HSE12 gives β-tridymite O₂Si a theoretical electronic band gap of 7.69 eV. In the lab, O2Si (phase not stated) shows a band gap of 9.0 eV (indirect).
HSE06 predicts that Li substituting for Hg (site 2 of 3) in ordered Cd₀.₂₅Hg₀.₇₅Te in R3m, no. 160 (1 in 12) has a theoretical largest spacing between adjacent energy levels near the Fermi level of 0.451 eV and a theoretical energy separation between the highest filled and lowest empty states of 0.000 eV.
TM gives neutral Cu at an interstitial site in AgF₅Fr in C2/m, no. 12 (28-atom cell, from the pure elements) (remark: doubtful: it includes the strain energy of another functional's geometry) an E_form of -1.49 eV.
PBEsol gives the (0 0 1) face of Ca₂IrSr in Cmcm, no. 63 (13.8 Å film) a surface energy σ of 0.51 J/m^2.
LDA gives In₃MgSr₄ in R3̄m, no. 166 an average DOS within approximately ±0.4 eV of the Fermi level of 0.630 states/eV per atom.
HSE12s predicts that Nb substituting for Sn in rock-salt SeSn in Fm3̄m, no. 225 (1 in 16) (remark: doubtful: the moment doesn't fit the electron count, so bands are partly filled on this k-mesh) has a theoretical energy separation between the highest filled and lowest empty states of 0.000 eV, a net μ_spin per cell of 3.25 Bohr magnetons and a highest spin magnetic moment among all atomic sites of 2.221 Bohr magnetons.
r2SCAN predicts that the (0 1 0) face of Pb₄Se₂SnTe₃ in C2/m, no. 12 (8.9 Å film) has an electron affinity (EA) of 3.65 eV.
HSE06 gives Mg2Ga in R32 a theoretical electronic band gap of 0.00 eV.
HSE06 gives the (110) surface of Hf3Ru2Ni in P4/mmm (11.3 Å film) a theoretical electronic band gap of 0.00 eV.
r2SCAN gives the (0001) face of Fe₃Pt in P6₃/mmc, no. 194 (19.2 Å film) a net magnetization of 2.32 μ_B/atom.
BEEF-vdW predicts that Cu₄Pt in I4/mmm, no. 139 has an average DOS within approximately ±0.2 eV of the Fermi level of 0.317 states/eV per atom.
HSE06 predicts that the (010) surface of LaY2Ni4Zn2 in C2/m (4.1 Å film) (remark: doubtful: it includes the strain energy of another functional's geometry) has a surface energy σ of 1.26 J/m^2.